Computed values

RPBE at r2SCAN's lattice predicts that the zirconium-phosphorus pair (Zr$_{\mathrm{Si}}$–P$_{\mathrm{Si}}$) in alpha-quartz silicon(IV) oxide (P3$_2$21, No. 154) (charge +1, C1 symmetry, atom: the defect's P, with 4 O as neighbours) has a highest local vibrational mode (LVM) frequency with only this atom allowed to move of 765 cm^-1. PBEsol at r2SCAN's lattice predicts that interstitial Al in diamond cubic Si (Fd-3m) (charge +1, Td symmetry, atom: the defect's Al, with 10 Si as neighbours) has a highest single-atom vibrational wavenumber in a 64-site cell with one k-point and all other atoms frozen of 281 cm^-1. r²SCAN gives the nitrogen-hydrogen pair (N$_{\mathrm{i}}$–H$_{\mathrm{i}}$) in 4H-carborundum (4H polytype, charge +1, Cs symmetry, atom: the defect's N, with 1 C and 2 Si as neighbours) a highest local vibrational mode (LVM) frequency with only this atom allowed to move of 1070 cm^-1, a second-highest vibrational wavenumber from the single-atom partial Hessian (all other atoms frozen) of 827 cm^-1 and a single-atom vibrational frequency in the softest direction with all other atoms frozen of 356 cm^-1.